With LAK on r2SCAN geometries, we obtain for an In atom (bonded to 5 O and 1 H; to 5 O without the defect; 2.42 Å from the defect) at interstitial H (charge -1; as H on metal; nearest metals Ga at 1.6 Å, Ga at 2.4 Å, In at 2.4 Å, Zn at 2.5 Å and Zn at 3.2 Å) in amorphous In-Ga-Zn oxide (In:Ga:Zn = 1:1:2) (remark: such values missed their lab check, which had only other elements; a learned potential made the glass; usually not the lowest form at this charge; the sign means little, as η is near 1) an indium-115 quadrupolar coupling C_Q of 209 MHz.
Calculations on gaseous BBrI (name: bromoiodoboron) with ωB97X-D3(BJ) yield a B–Br distance of 1.873 angstrom, a B–I distance of 2.086 angstrom and a bromine–boron–iodine angle of 126 °.
With HSE06 (partly with r2SCAN force constants) + T-matrix and Boltzmann transport, we obtain for magnesium at an interstitial site in cubic diamond (C) (uncharged) (remark: the same calculation in r2SCAN missed its lab check; rough, as it's largely extrapolated to long waves; from a small supercell, whose images affect the defect strongly) a 300 K lattice thermal conductivity at a defect density of 1E21 cm-3 of 210 W/m-K.
With hybrid DFT (HSE06), we obtain for an O monovacancy near the interface of Al2O3-capped, As-terminated In0.5Ga0.5As(001) (1.8 Å into the amorphous Al2O3 from interface 1, the upper As-terminated (001) face of In0.5Ga0.5As against Al2O3, total charge +1, reaction: H in the O vacancy → the vacancy + H on a nearby anion) (remark: one path at one site in one model; an end point may not be fully relaxed; may include a change elsewhere in the stack; more than one step, with one saddle converged; the path dips below its end; not checked against measurements) an energy of the transition state relative to the final state of 0.64 eV.